1. FeSi$_3$ (#65): r2SCAN crystallographic density D$_x$ 4.37 g cm⁻³, energy relative to competing phases 88 meV atom⁻¹, cohesive energy per atom 4.79 eV/atom, density of states at the Fermi level 0.21 per eV per atom
2. Co$_2$B (#62): r2SCAN crystallographic density D$_x$ 8.20 g cm⁻³, energy relative to competing phases 104 meV atom⁻¹, cohesive energy per atom 5.30 eV/atom, density of states at the Fermi level 0.83 per eV per atom [expt.: Co2B (I4/mcm): density 8.048 g/cm³ (X-ray)]
3. LaRh$_2$ (#141): r2SCAN crystallographic density D$_x$ 8.64 g cm⁻³, cohesive energy per atom 5.48 eV/atom, density of states at the Fermi level 0.738 per eV per atom
4. Gd$_2$Mg$_2$O$_5$ (#2): r2SCAN crystallographic density D$_x$ 6.31 g cm⁻³, energy relative to competing phases 111 meV atom⁻¹, cohesive energy per atom 6.13 eV/atom
5. CoSi2Bi (P-3m1): r2SCAN+rVV10 crystallographic density D$_x$ 7.37 g cm⁻³, energy relative to competing phases 88 meV atom⁻¹, cohesive energy per atom 4.52 eV/atom, density of states at the Fermi level 0.24 per eV per atom
6. CuIn$_2$WO$_4$ (#2): r2SCAN crystallographic density D$_x$ 8.18 g cm⁻³, energy relative to competing phases 88 meV atom⁻¹, cohesive energy per atom 4.99 eV/atom, density of states at the Fermi level 0.09 per eV per atom
7. Sn5Si (P-1): r2SCAN crystallographic density D$_x$ 5.31 g cm⁻³, energy relative to competing phases 59 meV atom⁻¹, cohesive energy per atom 3.44 eV/atom, density of states at the Fermi level 0.00 per eV per atom
8. 1T-NbTe$_2$ (#164), ISPIN = 1: r2SCAN+rVV10 crystallographic density D$_x$ 7.11 g cm⁻³, density of states at the Fermi level 0.654 per eV per atom [expt.: NbTe2 (C2/m): density 7.6 g/cm³]
9. α-V$_2$O$_5$: r2SCAN+rVV10 crystallographic density D$_x$ 3.50 g cm⁻³, cohesive energy per atom 5.94 eV/atom [expt.: density 3.357 g/cm³, cohesive energy 5.6292 eV per atom (0 K)]
10. Cu$_3$MoO$_3$ (#12): r2SCAN crystallographic density D$_x$ 6.18 g cm⁻³, energy relative to competing phases 53 meV atom⁻¹, cohesive energy per atom 4.83 eV/atom, density of states at the Fermi level 0.17 per eV per atom
11. Si2Sb3 (C2/m): r2SCAN+rVV10 crystallographic density D$_x$ 4.69 g cm⁻³, energy relative to competing phases 141 meV atom⁻¹, cohesive energy per atom 3.46 eV/atom
12. Ti7B3 (P63/mcm): r2SCAN crystallographic density D$_x$ 4.67 g cm⁻³, energy relative to competing phases 272 meV atom⁻¹, cohesive energy per atom 5.40 eV/atom, density of states at the Fermi level 0.59 per eV per atom
13. Nb$_3$N$_4$ (#63): r2SCAN crystallographic density D$_x$ 6.92 g cm⁻³, energy relative to competing phases 16 meV atom⁻¹, cohesive energy per atom 6.69 eV/atom, density of states at the Fermi level 0.22 per eV per atom
14. Cs3Ag3Bi2 (R-3m): r2SCAN crystallographic density D$_x$ 6.07 g cm⁻³, energy relative to competing phases 2 meV atom⁻¹, cohesive energy per atom 2.25 eV/atom
15. BiSe$_3$ (#162): r2SCAN+D4 crystallographic density D$_x$ 5.29 g cm⁻³, energy relative to competing phases 211 meV atom⁻¹, density of states at the Fermi level 0.09 per eV per atom
16. La$_2$GeBr$_2$ (#164): r2SCAN+D4 crystallographic density D$_x$ 5.00 g cm⁻³
17. Ni9N (P-31m): r2SCAN crystallographic density D$_x$ 8.84 g cm⁻³, energy relative to competing phases 72 meV atom⁻¹, cohesive energy per atom 4.60 eV/atom, density of states at the Fermi level 1.25 per eV per atom
18. In$_3$NbS$_6$ (#166): r2SCAN+rVV10 crystallographic density D$_x$ 4.83 g cm⁻³, energy relative to competing phases 131 meV atom⁻¹, cohesive energy per atom 4.11 eV/atom, density of states at the Fermi level 0.18 per eV per atom
19. Li$_3$MnAl$_2$NbO$_7$ (#29): r2SCAN+U crystallographic density D$_x$ 4.40 g cm⁻³, energy relative to competing phases 49 meV atom⁻¹
20. BiGaO$_3$ (#63): r2SCAN crystallographic density D$_x$ 9.09 g cm⁻³, energy relative to competing phases 122 meV atom⁻¹, cohesive energy per atom 4.31 eV/atom
21. YBiCo2Se5 (Cm): r2SCAN+rVV10 crystallographic density D$_x$ 5.76 g cm⁻³, energy relative to competing phases 95 meV atom⁻¹, cohesive energy per atom 4.15 eV/atom
22. BaVO(H$_2$PO$_4$)(PO$_4$)·H$_2$O (#14): r2SCAN+U crystallographic density D$_x$ 3.54 g cm⁻³, energy relative to competing phases 0 meV atom⁻¹
23. rhombohedral Al$_4$C$_3$: r2SCAN crystallographic density D$_x$ 2.98 g cm⁻³, energy relative to competing phases -220 meV atom⁻¹, cohesive energy per atom 5.54 eV/atom [expt.: density 2.95 g/cm³ (hexagonal, 298 K)]
24. TbZrVO$_6$ (#129): r2SCAN crystallographic density D$_x$ 5.66 g cm⁻³, energy relative to competing phases 239 meV atom⁻¹